At the r2SCAN meta-GGA level, pseudowollastonite-type SrSiO3 shows a net magnetic moment μ of 0.00 μ_B/atom.
According to r2SCAN meta-GGA, W2HoLiO8 (P2/c, No. 13) (remark: 4f moments left out) has a net magnetic moment μ of 0.00 μ_B/atom.
According to r2SCAN meta-GGA, KIO2F2 (Pca21, No. 29) has a net magnetic moment μ of 0.00 μ_B/atom.
According to r²SCAN+rVV10, InMg2CuS4 (Pmn21, No. 31) has a net magnetic moment μ of 0.00 μ_B/atom.